Simulation summary

When the gas-phase reaction Ti(CH3)Cl3 + HI → TiCl3I + CH4 is calculated with r²SCAN-D4//ωB97X-D3(BJ) (remark: the same calculation in ωB97M-V missed its lab check on transition metals' reaction enthalpies), the molar reaction enthalpy ΔrH at T = 298 K is -156.9 kJ mol⁻¹. When the ligand transfer F* + Zn(C2H5)2 → C2H5* + ZnF(C2H5), which hands C2H5 to a top Zr atom (originally bonded to 6 F) on ZrF4(-111) in the β phase (lateral cell area of 1.80 nm²) is calculated with r²SCAN+rVV10, the Bader charge of the reacting Zr at the TS is 2.75 e, the Bader charge of the reacting F at the TS is -0.72 e, the Bader charge of the reacting Zn at the TS is 0.96 e and the Bader charge of the reacting C at the TS is -0.49 e. When the ligand redistribution HfHF3(g) + AlH3(g) → HfH2F2(g) + AlH2F(g) is calculated with ωB97X-D3(BJ), the Hf–H internuclear separation for the new bond in the first-listed product is 1.85 Å, the Mayer's bond order for the new hafnium-hydrogen bond in the first-listed product is 0.97, the partial atomic charge (Hirshfeld) on Hf in product 1 is 0.87 e, the r_Al–F (new bond in product 2) is 1.66 Å, the Mayer bond order of the new Al-F bond in the second product is 1.08 and the Hirshfeld charge at the Al center of the second product is 0.61 e. We ran ωB97M-V/SMD//B3LYP-D4 with 12 explicit outer waters on aqueous [Ta(C2H2O3)(OH)4]⁻ (octahedral, singlet, ligand bound by 1 alcohol O and 1 carboxyl O; ligand, in any protonation state: glycolate) and found that its sum of IAO charges on the outer-shell water molecules is -0.28 e. We ran PBEsol (partly with r²SCAN force constants) + T-matrix and Boltzmann transport on a Ti dopant on an In site in wurtzite InN in P63mc (defect charge +1, conc. 1E20 cm-3, w/o free-carrier scattering, directional avg.) (remark: the same calculation in r2SCAN missed its lab check on dopants that give free carriers; the defect's scattering is probably a little low; from a small supercell, whose images affect the defect strongly; the host's gap nearly or wholly closes in this functional) and found that its lattice contribution to thermal conductivity at 300 K including boundary scattering with Lb = 20 nm is 9.60 W/(m·K), its lattice contribution to thermal conductivity at 300 K including boundary scattering with Lb = 100 nm is 21.2 W/(m·K) and its lattice contribution to thermal conductivity at 300 K including boundary scattering with Lb = 1000 nm is 41.2 W/(m·K). When a F–vacancy defect pair (F_i–V_Cu) in CuAl in C2/m (Cu(4i) vacancy, first neighbor Al at 2.49 Å, β = 125°) is calculated with PBEsol + defect scattering theory (remark: not checked against measurements), the direction-averaged residual resistivity per atomic percent in the dilute limit is 11.7 μΩ cm per at.%. We ran r²SCAN+rVV10 on a short-circuited W(110)/ZrO2(001)/W(110) capacitor with a polar Pca2_1 film (8 cation planes thick, bcc W strained to fit the film, abrupt single-domain model, polarization counted from cubic fluorite, with 1/2 O added and 1/2 H added for each outermost cation at its top interface, at the bottom electrode) (remark: this method missed its lab check; includes any change in the interface's bonding) and found that its change in electron Schottky barrier height on polarization reversal (P away from minus toward the electrode) is -0.34 eV and its λ_eff of the electrode/film interface is -0.028 Å. When HBr adsorbed on hydroxylated monoclinic ZrO2(-111), with 2.3 terminal OH, 2.3 bridging OH and 2.3 H2O per nm² (coverage 0.75 per nm², reacted: split into Br (on Zr) and H (on O), 1 Br-H bond opened) is calculated with r²SCAN+rVV10 (remark: not checked against measurements; other products may be lower), the E_ads for reactive adsorption from the gas phase (negative if exothermic) is -1.73 eV. We ran r2SCAN on vacancy-mediated migration of Sn in TiB2 in P6/mmm (substitutional on the Ti site, paired with V_Ti) and found that its Q_Bader(Sn), lowest-energy state is 1.40 e, its μ(Sn) in the lowest-energy state is 0 μB, its relaxation volume in the lowest-energy state is 4.5 Å^3, its minimum Sn-B distance in the ground state is 2.35 Å and its minimum Sn-Ti distance in the ground state is 2.92 Å. When OH adsorbed on Rh(111) precovered with 3.0 PF3 per nm² (1.01 nm² cell) is calculated with rev-vdW-DF2 (remark: this method missed its lab check on clean surfaces), the E_f (vs. H2O(g), H2(g)) is -0.02 eV and the coverage-induced change in adsorption energy from the clean surface (positive if weaker) is 0.00 eV. When Au on Hf's site in HfSiO4 in I41/amd is calculated with HSE06 (remark: spin-orbit coupling matters here, and is left out; less sure for a partly filled d or f shell; a charge may not be stable; the carriers may be the host's own; the host's gap may be too narrow), the (+3/+2) charge transition level above the VBM is 0.20 eV, the (+3/+2) charge transition level below the CBM is 7.05 eV, the (+2/+1) charge transition level above the VBM is 0.53 eV and the (+2/+1) charge transition level below the CBM is 6.71 eV. We ran LDA on a parallel bilayer of MgCl2 on ZrS2 in AbC BcA stacking (sites lettered from the bottom, anions in capitals, strained to a common lattice) (remark: not checked against measurements) and found that its energy difference ΔE from the AbC AbC configuration is 12.73 meV per unit cell, its d_int (distance between the layers' facing atomic planes) is 3.000 Å, its potential step (top vacuum minus bottom vacuum) is 71.3 mV, its interlayer shear phonon frequency with the layers treated as rigid is 15.4 cm⁻¹ and its ω_LBM (rigid layers) is 41.2 cm⁻¹. We ran r²SCAN+rVV10 on the band of the umbrella of CH3 bonded to Si (3 modes per cell) at the reacting site after the step SiMe3(NMe2) → SiMe3* + NMe2* on bare Cu(110) (1.1 nm² cell) (remark: not checked against measurements; the product may have lower forms) and found that its infrared intensity I⊥ (per cell, field perpendicular to the surface plane) is 0.3 km/mol. We ran HSE06 ΔSCF on r²SCAN geometries on a Zn atom (neighbours O at 1.97, 2.01, 2.02 and 2.02 Å; nearest metal Zn at 2.93 Å; 2.94 Å from the defect) at interstitial H (charge +1; as a hydroxyl; nearest metals Zn at 2.3 Å, Zn at 2.4 Å, Zn at 2.5 Å, Zn at 2.5 Å and Zn at 2.8 Å) in amorphous In-Zn oxide (In:Zn = 1:5) (remark: not checked against measurements; a learned potential made the glass; without the cell's charged background, about 0.2 eV higher per unit of positive charge) and found that its EB(Zn 2p) − ⟨EB(Zn 2p, defect-free film)⟩ is 0.11 eV. When interstitial S in TiSi in Pnma (lowest-energy site, S coordinated by 4 Ti and 4 Si, S from H2S with H2 as by-product) is calculated with PBEsol on rescaled r²SCAN geometries (remark: not checked against measurements), the solution energy without ZPE correction is 2.73 eV and the zero-point-corrected dissolution energy (zero-point term from r²SCAN) is 2.66 eV. When aqueous In-N scission with OH⁻ as the etching species (InCl2(H2O)-NHIn(OH)2(H2O) cluster for InN) (3 more waters included explicitly, 1 mol dm⁻³ etchant, proceeds by hydrolysis) is calculated with r²SCAN-D4/SMD//B3LYP-D4 (remark: this method missed its lab check; the change with temperature is unreliable; the metal has fewer neighbors than in many solids, so may react far more easily than its film; the metal may hold too few waters; ωB97M-V's barriers on metals are below measured ones; forms with a further bridge, which can be much lower, were left out), the log10 of the Eyring rate constant per bond (s⁻¹) at 80 °C and 1 M etchant is 4.5.